{"compound": "monoclinic hafnium(IV) oxide", "system": "pair made of an oxygen vacancy and an interstitial hydrogen atom (V_O–H_i), on O bonded to 3 Hf at 2.08 Å on average, magnetization 0 μB per cell at charge +3 and 1 μB per cell at charge +2", "method": "HISS", "remark": "one charge is never the lowest (negative U); the pair isn't bound at some charges; such values missed their lab check", "vertical emission energy for recombination of a conduction band electron with the defect in charge state +3 [eV]": 1.09, "vertical optical ionization energy, electron to the conduction band, initial charge state +2 [eV]": 3.79}
{"compound": "a 6-atom Sn cluster on 4H-SiC(0001), with one H on each top Si atom", "system": "unreacted with the surface", "method": "HSE06+D3(BJ)//r²SCAN+rVV10", "remark": "the same calculation in r2SCAN+rVV10 missed its lab check", "flat-lying to heaped or upright conversion energy [eV]": -1.29}
{"compound": "reaction Zr(cyclo[CCHCHCHCH])Cl3* → ZrCl3* + cyclo[CCHCHCHCH]* on Al-terminated D023-ZrAl3(110)", "method": "r²SCAN+rVV10//rev-vdW-DF2", "remark": "the same calculation in rev-vdW-DF2 missed its lab check", "reaction barrier measured from the adsorbed reactant [eV]": 1.65}
{"compound": "amorphous InGaZnO4", "system": "reaction Zn-O + H2 → Zn-H + H-O of one molecule with one Zn-O bond, at one 2.05 Å bond picked for a low transition state, with the attacked Zn bonded to 4 O, and the leaving O to 2 Ga and 2 Zn at angles of 99°, 113° and 126° to the bond", "method": "PBE0-D3(BJ) on r²SCAN+rVV10 geometries", "remark": "a learned potential made the glass", "theoretical Eg (Γ point, unreacted cell without the molecule) [eV]": 3.34, "theoretical Eg(Γ) of the cell in the reactant complex [eV]": 3.41}
{"compound": "ordered AlSb0.75As0.25", "space_group": "P-43m", "system": "platinum-for-aluminum substitution (PtAl), atomically ordered alloy", "method": "HSE06 hybrid DFT", "remark": "a charge may not be stable", "lowest stable charge state [e]": -2}
{"compound": "reaction Ti(N(CH3)2)3Cp(g) + 2/3 Si3H8(g) → TiSi2(s) + CpH(g) + 3 CH3NCH2(g) + 11/3 H2(g)", "method": "r²SCAN+rVV10//rev-vdW-DF2", "remark": "this method missed its lab check, putting depositions too far uphill", "electronic energy of reaction [eV]": 4.41, "ΔrG at 200 °C, pi = 1 bar for every gas [eV]": 0.03, "ΔrG at 300 °C, pi = 1 bar for every gas [eV]": -0.76, "ΔrG at 400 °C, pi = 1 bar for every gas [eV]": -1.54}
{"compound": "O vacancy decorated with 2 H atoms near the amorphous La2O3/amorphous SiO2 interface", "system": "depth in a-SiO2 = 6.0 Å, relative to interface 1", "method": "TASK", "remark": "one site in one model; one charge is only metastable; the same calculation in HSE06 missed its lab check", "(+1/0) charge transition level above the VBM of amorphous La2O3 [eV]": -1.94}
{"compound": "bare Cu(111) surface", "system": "C atom (bonded to H, N and 2 C; one of 2 alike) of intact adsorbed (di-sec-butylamino)silane, adsorbed at an areal density of 1.14/nm²", "method": "r²SCAN ΔSCF on r²SCAN+rVV10 geometries", "remark": "not checked against measurements; the hole is probably overscreened in this small cell", "core-level C 1s binding-energy shift (relative to C bonded to H, N and 2 C in gaseous SiH3(NsBu2), after adding the adsorbate-free surface's work function) [eV]": -0.63, "final-state (screening) part of the C 1s shift (relative to C bonded to H, N and 2 C in gaseous SiH3(NsBu2), after adding the adsorbate-free surface's work function) [eV]": -1.81}
{"compound": "gas-phase dissociative ionization e⁻ + SnCl3(SMe) → SnCl3 + SMe⁺ (rearranged) + 2 e⁻", "method": "ωB97M-V//ωB97X-D3(BJ)", "remark": "not checked against measurements", "thermochemical threshold Eth(0 K) [eV]": 10.59}
{"compound": "MgZn7Se8", "space_group": "F-43m", "system": "Hf on Mg's site, an ordered alloy, with the pure elements as reservoirs", "method": "r²SCAN with HSE06 band edges", "remark": "not checked against measurements", "defect formation energy at mid-gap [eV]": 1.03, "preferred defect charge q with the electron chemical potential at mid-gap [e]": 2}
{"compound": "bare (10-10) face of GaN", "system": "C atom (bonded to 3 H and Al; one of 2 alike) of intact adsorbed AlMe2(OiPr), adsorbed at an areal density of 1.01/nm²", "method": "r²SCAN on r²SCAN+rVV10 geometries", "remark": "at best metastable, as a reacted form is lower", "atoms-in-molecules (AIM) charge on C in the ground state [e]": -0.71, "Bader charge on C in the core-hole state, including the charge of the hole [e]": -1.36, "increase in the adsorbate's Bader electron population with the core hole (an overestimate of the charge transfer)": 0.11}
{"compound": "Nb4N3", "space_group": "I4/mmm", "system": "V_Nb–F complex, most stable of the nonequivalent Nb vacancy sites, F with 5 Nb and 12 N neighbors, including vacancy formation, F uptake from HF with H2 evolution, Nb chemical potential set by pure Nb", "method": "PBEsol on rescaled r²SCAN geometries", "remark": "not checked against measurements", "solution energy E_sol excluding zero-point energy [eV]": 2.10, "solution energy E_sol with r²SCAN ZPE [eV]": 2.03}
{"compound": "alpha-aluminum(III) oxide", "space_group": "R-3c", "system": "scandium-for-aluminum substitution (ScAl), charge +1, spin 1/2, about C1 symmetry, nucleus: Al with 6 O at 1.84 to 1.97 Å, 1.92 Å from the atom with the most spin", "method": "r²SCAN on HSE06 geometries", "remark": "the isotropic part lacks core polarization", "isotropic hyperfine parameter a for ²⁷Al [MHz]": -13.1, "b(²⁷Al) = (A∥ − A_iso)/2 [MHz]": 0.67}
{"compound": "amorphous 1:3:6 indium-gallium-zinc oxide", "system": "O atom (bonded to 1 In and 2 Ga; 3.50 Å from the defect) at an O vacancy holding one H (charge -1; as H on metal; the missing O was bonded to 4 Zn; nearest metals Zn at 1.6 Å, Zn at 1.8 Å, Zn at 1.8 Å, Zn at 2.3 Å and Zn at 3.1 Å)", "method": "r2SCAN meta-GGA", "remark": "not checked against measurements; a learned potential made the glass; metals trap two of the electrons, and in HSE06 such forms are almost never as stable as charge +1; without the cell's charged background, about 0.2 eV higher per unit of positive charge; with the core hole its sign may differ", "initial-state O 1s binding energy relative to the average for oxygen in the defect-free film [eV]": 0.30, "initial-state oxygen 1s core-electron binding energy minus that of the same atom without the defect [eV]": -0.07}
{"compound": "a single W adatom on Ta(110) with Au in a quarter of its top layer", "method": "transition-state theory on r²SCAN+rVV10", "remark": "not checked against measurements; the added element's arrangement is assumed; the prefactor is assumed, and may be tenfold off", "single-path rate of place exchange between adatom and surface atom at 25 °C [s⁻¹]": 1.8e-06, "single-path rate of place exchange between adatom and surface atom at 100 °C [s⁻¹]": 0.0081, "single-path rate of place exchange between adatom and surface atom at 250 °C [s⁻¹]": 120, "single-path rate of place exchange between adatom and surface atom at 400 °C [s⁻¹]": 25000}
{"compound": "anion-substituted WZ AlN ([As] = 2.08% of anions)", "system": "Al48N47As supercell, zero stress", "method": "r²SCAN+rVV10", "κ⊥ (static, perpendicular to c, fixed strain)": 7.96, "clamped static relative permittivity along the c axis": 9.53}
{"compound": "initially bare Al(111), then modified (added Br: 1.2 per nm²)", "system": "recoil ejection of AlBr from the surface, kick along the outward normal to the group AlBr as a whole, which has 6 Al-Al bonds to the surface and whose Al lies 2.37 Å below the highest atom, 0.83 nm² cell at 0 K", "method": "r²SCAN molecular dynamics", "remark": "not checked against measurements", "residual outward E_trans of escaped AlBr (est., E_recoil = 2.963 eV) [eV]": 0.09, "residual outward E_trans of escaped AlBr (est., E_recoil = 3.126 eV) [eV]": 0.24, "residual outward E_trans of escaped AlBr (est., E_recoil = 3.789 eV) [eV]": 0.91}
{"compound": "amorphous 3:2:1 indium-gallium-zinc oxide", "system": "O atom (bonded to 2 In and 1 Ga; 3.13 Å from the defect) at interstitial H (charge -1; as H on metal; nearest metals In at 1.8 Å, Ga at 2.4 Å, Ga at 2.9 Å, In at 2.9 Å and Zn at 3.0 Å)", "method": "r2SCAN meta-GGA", "remark": "such values missed their lab check; a learned potential made the glass; usually not the lowest form at this charge", "C_Q (e²qQ/h) of ¹⁷O [MHz]": 5.48, "EFG asymmetry parameter η": 0.27}
{"compound": "TiAl (titanium monoaluminide)", "space_group": "P4/mmm", "system": "interstitial chlorine diffusion", "method": "r2SCAN meta-GGA", "remark": "not checked against measurements; run without spin, though r2SCAN would give the crystal moments", "3D migration energy barrier Em without zero-point correction [eV]": 1.71, "migration energy for three-dimensional diffusion including zero-point energy [eV]": 1.69}
{"compound": "the aqueous oxidation of the Si-H bond of SiH(GeH3)(OH)-H (a cluster model of SiGe) by H2O2", "system": "3 further explicit waters, etchant at 1 mol/L, multistep oxidation", "method": "ωB97M-V/C-PCM//B3LYP-D4", "remark": "this method missed its lab check", "ΔG of the reactant complex vs. separated reactants (25 °C) [kJ mol⁻¹]": 27.5, "relative Gibbs energy of the intermediate adduct (25 °C, separated reactants taken as zero) [kJ mol⁻¹]": 90.0, "Gibbs free energy of TS2 (H–O formation, Si–H and O–O cleavage, H transfer) relative to the separated reactants at 25 °C [kJ mol⁻¹]": 133.7, "Gibbs free energy of the product complex relative to the separated reactants at 25 °C [kJ mol⁻¹]": -426.3}
{"compound": "hydroxylated monoclinic ZrO2(001), with 7.5 bridging OH per nm²", "system": "surface Zr atom (bonded to 6 O, and to N of the adsorbate; 1.0 Å below the adsorbate-free surface's top heavy atom) beside the adsorbed product of the step O-H* + O-Hf(C5H5)(NMe2)2* → (O)2Hf(C5H5)(NMe2)* + HNMe2 (earlier: HfCp(NMe2)3 binds at O-H and loses NMe2 as HNMe2), coverage 0.93 per nm²", "method": "r²SCAN ΔSCF on r²SCAN+rVV10 geometries", "remark": "its lab check passed, but had no case like this; the product may have lower forms; less sure for a transition metal in a compound", "zirconium 3d5/2 core-electron binding energy shift (ΔCEBE) from the same level in the substrate [eV]": -0.09, "Zr 3d5/2 initial-state shift vs. the substrate line [eV]": -0.12, "final-state component of the Zr 3d5/2 CLS (referenced to the substrate line) [eV]": 0.03}
{"compound": "MgO (magnesium monoxide)", "space_group": "Fm-3m", "system": "phosphorus-for-oxygen substitution (PO), uncharged, spin magnetic moment 1 μB", "method": "HSE06 (partly with r²SCAN force constants) + T-matrix", "remark": "not checked against measurements; leaves out scattering by the defect's spin or reorientation; the change in the bonds probably reaches beyond the atoms calculated", "frequency of the lowest phonon-scattering resonance, sharp or broad, determined from scattering phase shifts [THz]": 5.8}
{"compound": "amorphous 2:3:1 indium-gallium-zinc oxide", "system": "Ga atom (bonded to 5 O; 3.65 Å from the defect) at interstitial H (charge +1; as a hydroxyl; nearest metals Ga at 2.5 Å, Zn at 2.6 Å, Zn at 2.8 Å, In at 2.9 Å and In at 2.9 Å)", "method": "r2SCAN meta-GGA", "remark": "such values missed their lab check; a learned potential made the glass", "quadrupole interaction constant C_Q of the ⁷¹Ga nucleus [MHz]": -10.9, "EFG asymmetry parameter η": 0.26}
{"compound": "bilayer of WSiGeN4 (N-Si-N-W-N-Ge-N from the bottom) on WSi2N4 in AbBcBbA BaAcAaB stacking", "system": "bottom-up stacking notation, uppercase anions, strained into a commensurate 1×1 cell", "method": "DFT-LDA", "remark": "not checked against measurements", "theoretical energy gap [eV]": 1.8}